Computed values

DFT (r2SCAN) run on Ga2Al3N5 in Imm2 finished: Voigt–Reuss–Hill shear modulus = 123.9 GPa, Hill-averaged Young's modulus = 309.7 GPa, ν (Hill average) = 0.250, Vickers hardness (empirical model) = 18.71 GPa, longitudinal wave velocity of the polycrystalline aggregate = 9.125 km s⁻¹, shear sound speed (polycrystalline) = 5.269 km s⁻¹
DFT (r2SCAN) run on Pd3ZnIn2 in P4/mmm, (101) surface, 12.0 Å film finished: work function = 4.29 eV
DFT-PBEsol run on La2YSn intermetallic in P4/mmm, Pb incorporated on the Sn sublattice (Pb_Sn), 25% Pb-doped finished: mean density of states in a window of roughly ±0.4 eV centred on EF = 1.192 states/eV per atom
DFT (r2SCAN) run on Ba5Ga5Sn intermetallic in P-6m2, neutral antisite Sn on the Ga sublattice (Sn_Ga) (4-fold site), cell size N_atoms = 33 finished: mean density of states in a window of roughly ±0.4 eV centred on EF = 0.334 states/eV per atom
r²SCAN+rVV10 run on barium chromium oxide (BaCrO4) in Pnma, vanadium incorporated on the Cr sublattice, 1 in every 8 substituted (remark: doubtful) finished: calculated widest DOS gap near the Fermi level EF = 2.218 eV [lab value: undoped BaCrO4 (Pnma): band gap 2.6 eV]
DFT (r2SCAN) run on Ga2Al2N3P in R3m finished: cell length a = 3.281 Å, c-axis length = 33.04 Å
hybrid DFT (HSE06) run on Sn3GeSi2 in I-4m2, neutral Sn vacancy (next to 2 Ge and 2 Si), 30-atom cell, from the pure elements (remark: doubtful: it includes the strain energy of another functional's geometry) finished: defect formation enthalpy ΔHf = 3.85 eV
DFT (r2SCAN) run on CdZnO2 in P-4m2 finished: cell length a = 3.388 Å, c-axis length = 9.754 Å